Task: estimate the HISS result for Cu₅Ag [Cmmm, no. 65] (remark: without LO-TO splitting).
Answer: highest-frequency Γ mode without LO–TO splitting 219 1/cm

Task: estimate the PBEsol result for W₂CSi [Pmc2₁, no. 26] (remark: without LO-TO splitting).
Answer: highest-frequency Γ mode without LO–TO splitting 689 1/cm

Q: What does r2SCAN give for Co₂CsP₂ [I4/mmm, no. 139] (remark: without LO-TO splitting)?
A: The highest-frequency Γ mode without LO–TO splitting is 391 1/cm.

Q: What does PBEsol give for LuH₂S₂Cl [P2₁/m, no. 11] (remark: without LO-TO splitting)?
A: The highest-frequency Γ mode without LO–TO splitting is 2539 1/cm.

Q: What does PBEsol give for AgNb₂C [R3̄m, no. 166] (remark: without LO-TO splitting)?
A: The highest-frequency Γ mode without LO–TO splitting is 668 1/cm.

Task: estimate the PBEsol result for GeSn₂Te₃ [P3̄m1, no. 164] (remark: without LO-TO splitting).
Answer: highest-frequency Γ mode without LO–TO splitting 147 1/cm

Q: What does PET-OMat-S (machine-learned potential) give for MnGaP2O8 [C2] (remark: without LO-TO splitting)?
A: The highest-frequency Γ mode without LO–TO splitting is 1096 1/cm.

Q: What does HSE06 give for Cd₆S₅Se [P3̄m1, no. 164] (remark: without LO-TO splitting)?
A: The highest-frequency Γ mode without LO–TO splitting is 273 1/cm.

Q: What does PET-OMat-S (machine-learned potential) give for VPbAsO₆ [P312, no. 149] (remark: without LO-TO splitting)?
A: The highest-frequency Γ mode without LO–TO splitting is 693 1/cm.

Task: estimate the MACE-MPA-0 (machine-learned potential) result for Li₄PdYb [F4̄3m, no. 216] (remark: without LO-TO splitting).
Answer: highest-frequency Γ mode without LO–TO splitting 573 1/cm

Task: estimate the SevenNet-0 (machine-learned potential) result for TiSiO₄ [I4₁/a, no. 88] (remark: without LO-TO splitting).
Answer: highest-frequency Γ mode without LO–TO splitting 870 1/cm

Task: estimate the PET-OMat-S (machine-learned potential) result for AlGa₂P₂As [P3̄m1, no. 164] (in the In₂AlP₂As lattice) (remark: without LO-TO splitting).
Answer: highest-frequency Γ mode without LO–TO splitting 206 1/cm

Task: estimate the PET-MAD-S 1.6 (machine-learned potential) result for ZnCd₂HgTe₄ [I4̄, no. 82] (remark: without LO-TO splitting).
Answer: highest-frequency Γ mode without LO–TO splitting 170 1/cm

Task: estimate the vdW-DF-cx result for TlMgO₆I [P312, no. 149] (remark: without LO-TO splitting).
Answer: highest-frequency Γ mode without LO–TO splitting 614 1/cm

Task: estimate the r2SCAN result for InAlO₃ [P6₃/mmc, no. 194] (remark: without LO-TO splitting).
Answer: highest-frequency Γ mode without LO–TO splitting 781 1/cm

Q: What does PBEsol give for GaCuBa [P6̄m2, no. 187] (remark: without LO-TO splitting)?
A: The highest-frequency Γ mode without LO–TO splitting is 168 1/cm.

Q: What does PBEsol give for TiTa3 [P4/mmm] (remark: without LO-TO splitting)?
A: The highest-frequency Γ mode without LO–TO splitting is 220 1/cm.

Task: estimate the MACE-MPA-0 (machine-learned potential) result for Al₆Zr₂Y [P6/mmm, no. 191] (remark: without LO-TO splitting).
Answer: highest-frequency Γ mode without LO–TO splitting 433 1/cm

Task: estimate the LDA result for PbO [Pnma] (-3% biaxial strain in the (100) plane) (remark: doubtful; without LO-TO splitting).
Answer: highest-frequency Γ mode without LO–TO splitting 504 1/cm

Task: estimate the PET-OMAD-S (machine-learned potential) result for Mg5HgS2Se2Te2 [P1] (remark: without LO-TO splitting).
Answer: highest-frequency Γ mode without LO–TO splitting 336 1/cm

Q: What does PET-OMat-S (machine-learned potential) give for CaLaAgGa [F-43m] (on the lattice of CaLaCuGa) (remark: without LO-TO splitting)?
A: The highest-frequency Γ mode without LO–TO splitting is 180 1/cm.

Task: estimate the PBEsol result for Cu₄CaSb₂ [R3̄m, no. 166] (remark: without LO-TO splitting).
Answer: highest-frequency Γ mode without LO–TO splitting 203 1/cm

Q: What does PBEsol give for Mg₅SrSb₄ [P3̄m1, no. 164] (remark: without LO-TO splitting)?
A: The highest-frequency Γ mode without LO–TO splitting is 249 1/cm.

Task: estimate the PET-MAD-S 1.6 (machine-learned potential) result for Sr4Te3 [R-3m] (-2% uniaxial strain along [11-20]) (remark: without LO-TO splitting).
Answer: highest-frequency Γ mode without LO–TO splitting 159 1/cm